Calculated properties

Within DFT-r2SCAN, CoSbTe (Pmn21, #31) is found to have an a-axis plasma energy of 2.3 eV, a Drude plasma frequency along b of 1.4 eV and a plasma energy along the c axis of 1.8 eV.
Mn5Si3-type Ti5Si3 was studied in DFT-r2SCAN, where its plasma energy ħω_p equals 2.6 eV, its rms Fermi velocity equals 0.29 ×10⁶ m/s, its ω_log equals 24 meV, its coupling-weighted RMS phonon energy equals 28 meV, its λ⟨ω²⟩ equals 200 meV² and its phonon energy at which the cumulative electron-phonon coupling λ(ω) reaches half its total equals 23 meV.